DFT results

SrMnN [P42/mmc] by r2SCAN meta-GGA → total magnetic moment per atom 0.00 Bohr magnetons per atom
PTeO4F [P4/n] by r2SCAN+rVV10 → total magnetic moment per atom 0.00 Bohr magnetons per atom
MgCoGe2 [Pnma] by r2SCAN meta-GGA → total magnetic moment per atom 0.03 Bohr magnetons per atom
Li3Ni3NbO8 [C2/m] by r2SCAN meta-GGA → total magnetic moment per atom 0.00 Bohr magnetons per atom
TiV2Si4Sb2 [Cmcm] by GGA-PBE → total magnetic moment per atom 0.00 Bohr magnetons per atom
Ca2Pt2Si [C2/c] by r2SCAN meta-GGA → total magnetic moment per atom 0.00 Bohr magnetons per atom
EuMgAg [Pnma] by GGA-PBE → total magnetic moment per atom 0.00 Bohr magnetons per atom
Sr3Fe2O6 [Imm2] by r2SCAN+U (remark: the magnetic order is undecided) → total magnetic moment per atom 0.73 Bohr magnetons per atom
YSbOSe2 [C2/m] by r2SCAN meta-GGA → total magnetic moment per atom 0.00 Bohr magnetons per atom
KAlGe [P4/nmm] by r2SCAN meta-GGA → total magnetic moment per atom 0.00 Bohr magnetons per atom
wolframite-type FeNbO4 by GGA-PBE → total magnetic moment per atom 0.00 Bohr magnetons per atom
Ni2Te3O8 [C2/c] by r2SCAN+rVV10 → total magnetic moment per atom 0.00 Bohr magnetons per atom
LaWOs3B4 [Pc] by GGA-PBE → total magnetic moment per atom 0.00 Bohr magnetons per atom
Gd2Ni17 [R-3m] by r2SCAN meta-GGA → total magnetic moment per atom 0.28 Bohr magnetons per atom; vs observed: Gd2Ni17 (P63/mmc): saturation moment per atom 0.493 μB (possible nickel contamination, not corrected)
Pb2MnWO6 [Fm-3m] by r2SCAN+U → total magnetic moment per atom 0.00 Bohr magnetons per atom
K3CrOF5 [P-1] by r2SCAN+U → total magnetic moment per atom 0.00 Bohr magnetons per atom